Compound, Space group, Case, Theory, Remark, Result, observed
LuNbO4, C2/m, "(001) surface, 20.2 Å film", HISS+SOC, -, calculated direct band gap 5.832 eV, -
K2SCl6, "C2/m, monoclinic", "(001) slab, 11.1 Å thick", hybrid DFT (HSE06), -, calculated direct band gap 3.184 eV, -
lutetium scandium oxide LuScO3, "Pnma, orthorhombic", "(100) slab, 11.3 Å thick", r2SCAN+rVV10, -, calculated direct band gap 3.619 eV, -
Sc4OsCl4, C2/c, -, DFT (r2SCAN), -, calculated direct band gap 0.894 eV, -
K3BiO4, P-1, "(010) surface, 12.3 Å film", hybrid DFT (HSE06), -, calculated direct band gap 2.883 eV, -
calcium cadmium oxide Ca2CdO3, "Immm, orthorhombic", -, DFT-LDA, -, calculated direct band gap 2.543 eV, -
GaSeF, "Pnnm, orthorhombic", "2D form, 1 layer thick", GW (G0W0@r2SCAN), -, calculated direct band gap 5.616 eV, -
RhSbS, P213, -, DFT (r2SCAN), -, calculated direct band gap 1.412 eV, -
NaHClBr, "Cm, monoclinic", "(010) slab, 8.8 Å thick", DFT-LDA, -, calculated direct band gap 4.384 eV, -
Al2GeS, "I-42d, tetragonal", -, hybrid DFT (HSE06), -, calculated direct band gap 2.161 eV; harmonic average of the effective mass of holes over crystal directions 0.535 m0, -
Ag2BiSbSe4, Imma, "(110) surface, 14.3 Å film", DFT (r2SCAN), -, calculated direct band gap 0.838 eV, -
barium lanthanum copper sulfide BaLaCuS3, "P2_1/m, monoclinic", "(010) slab, 6.1 Å thick", HSE12s, -, calculated direct band gap 1.951 eV, -
strontium silver telluride SrAg2Te2, "P-3m1, trigonal", -, r2SCAN+rVV10, -, calculated direct band gap 1.384 eV, -
LaTiO3, C2/m, "(100) surface, 13.1 Å film", HISS+SOC, doubtful, calculated direct band gap 0.636 eV, "bulk LaTiO3 (orthorhombic perovskite, Pbnm, Pnma): band gap = 0.2 eV"
Si2GeN4, P21/m, -, hybrid DFT (HSE06), -, calculated direct band gap 5.467 eV, -
AlInPSb, "Cc, monoclinic", -, evGW0@r2SCAN, -, calculated direct band gap 1.730 eV, -